Calculated properties

Crystal	Space group	System	Theory	Remark	Result
RhSi	Pnma, no. 62	interstitial B atom (B_{i}), B2H6 and H2 partial pressures of 1 bar each, compound formation neglected	RPBE on rescaled r²SCAN geometries	not checked against measurements; beyond the dilute limit, so only a formal value	common logarithm of the equilibrium B-to-host atom ratio in solid solution at 800 °C -0.8
Al3Sc	Pm-3m, no. 221	interstitial B atom (B_{i}), B2H6 and H2 partial pressures of 1 bar each, compound formation neglected	PBEsol on rescaled r²SCAN geometries	not checked against measurements	common logarithm of the equilibrium B-to-host atom ratio in solid solution at 100 °C -14.5; common logarithm of the equilibrium B-to-host atom ratio in solid solution at 400 °C -5.9
Cu	Fm-3m, no. 225	B–vacancy complex, exposed to B2H6 and H2 at 1 bar each, equilibrium vacancy population, compound formation suppressed	PBEsol on rescaled r²SCAN geometries	not checked against measurements; beyond the dilute limit, so only a formal value	common logarithm of the equilibrium B-to-host atom ratio in solid solution at 800 °C -0.1
CoAl	Pm-3m, no. 221	interstitial B atom (B_{i}), B2H6 and H2 partial pressures of 1 bar each, compound formation neglected	PBEsol on rescaled r²SCAN geometries	not checked against measurements; run without spin, though r2SCAN would give the crystal moments	common logarithm of the equilibrium B-to-host atom ratio in solid solution at 100 °C -36.7; common logarithm of the equilibrium B-to-host atom ratio in solid solution at 400 °C -18.1; common logarithm of the equilibrium B-to-host atom ratio in solid solution at 800 °C -9.4
TiN	Fm-3m	interstitial B, under 1 bar each of B2H6 and H2, if no compound forms	PBEsol on rescaled r²SCAN geometries	not checked against measurements	common logarithm of the equilibrium B-to-host atom ratio in solid solution at 100 °C -56.7; common logarithm of the equilibrium B-to-host atom ratio in solid solution at 400 °C -29.0; common logarithm of the equilibrium B-to-host atom ratio in solid solution at 800 °C -16.1
Al	Fm-3m, no. 225	interstitial B atom (B_{i}), B2H6 and H2 partial pressures of 1 bar each, compound formation neglected	PBEsol on rescaled r²SCAN geometries	the same calculation in r2SCAN missed its lab check on heats of solution; beyond the dilute limit, so only a formal value	common logarithm of the equilibrium B-to-host atom ratio in solid solution at 800 °C -1.2
Ir	Fm-3m	B trapped at a vacancy, vacancies in equilibrium, under 1 bar each of B2H6 and H2, if no compound forms	RPBE on rescaled r²SCAN geometries	not checked against measurements; beyond the dilute limit, so only a formal value	common logarithm of the equilibrium B-to-host atom ratio in solid solution at 800 °C 0.2
Ti	P6_3/mmc, no. 194	B–vacancy complex, exposed to B2H6 and H2 at 1 bar each, equilibrium vacancy population, compound formation suppressed	RPBE on rescaled r²SCAN geometries	not checked against measurements	common logarithm of the equilibrium B-to-host atom ratio in solid solution at 100 °C -5.1